Simulation summary

With GGA-PBEsol, we obtain for Al₂Co₂Ti (space group R3m) a ΔHf of -0.18 eV atom⁻¹. With r²SCAN+D3(BJ), we obtain for a 2D form of In₂Ca₂S₅ (bilayer, parallel stacking, S over S) an E_vac − E_VBM of 5.88 eV. Calculations on CrLuO₄ (space group I4₁/amd) with r²SCAN yield a density of states N(E) averaged over approximately EF ± 0.4 eV of 0.346 states/eV per atom, a spin polarization near EF of 99.95 % and a largest on-site spin moment of 1.032 Bohr magnetons. With OFR2, we obtain for C15 NbCo2 (space group Fd-3m) a calculated band gap Eg of 0.00 eV. In the lab, it shows a band gap of 0 eV (MgCu2 type, a metal, no gap). With OFR2, we obtain for Ti2CuZn3 (space group R-3m) a magnetization M of 0.42 μB per atom. With rev-vdW-DF2, we obtain for dimolybdenum carbide (space group P-3m1) a ΔHf of -0.12 eV atom⁻¹. In the lab, Mo2C (hexagonal, P63/mmc) shows a formation enthalpy of -11 kcal/mol. Calculations on SnTiSe₄ (space group C2/m) with rev-vdW-DF2 yield a ΔHf of -0.68 eV atom⁻¹. With r²SCAN, we obtain for Ni6MnBi (space group Fm-3m) (1 + 1 superlattice) a density of states N(E) averaged over approximately EF ± 0.4 eV of 0.604 states/eV per atom, a spin polarization near EF of -22.65 % and a largest on-site spin moment of 3.796 Bohr magnetons. With LDA, we obtain for TiTa (space group P4/nmm) (superlattice period 4 + 4) a density of states N(E) averaged over approximately EF ± 0.4 eV of 1.623 states/eV per atom. With HISS, we obtain for NiSiGe (space group P4/nmm) (superlattice period 1 + 1) a density of states N(E) averaged over approximately EF ± 0.4 eV of 0.229 states/eV per atom. With PET-MAD-S 1.6 (machine-learned potential), we obtain for WZr₂SiGe (space group Pmc2₁) (superlattice period 2 + 2) a GH of 106.8 GPa, a VRH Young's modulus of 259.2 GPa, a maximum zone-centre vibrational frequency of the computational cell of 384.5 cm-1, a Poisson's ratio (Voigt–Reuss–Hill average) of 0.213, a speed of sound (longitudinal, polycrystalline) of 5.724 km s⁻¹ and a S-wave velocity of the polycrystalline material of 3.456 km s⁻¹. With PET-OMAD-S (machine-learned potential), we obtain for Cd2SiGeN4 (space group P2221) (2 + 2 superlattice) a compression modulus of 167 GPa. With PET-MAD-S 1.6 (machine-learned potential), we obtain for ZrTe (space group P-6m2) a ΔHf of -1.06 eV atom⁻¹. Calculations on Y2AgMg (space group Fm-3m) with LAK yield a calculated band gap Eg of 0.00 eV. Calculations on YInO3 (space group P63/mmc) with GGA-PBEsol (remark: doubtful) yield a hole effective mass mh* harmonically averaged over directions of 1.133 mₑ. Calculations on AlCrVNb (space group Ama2) with SevenNet-0 (machine-learned potential) yield a Debye temperature from elastic constants of 395.4 K.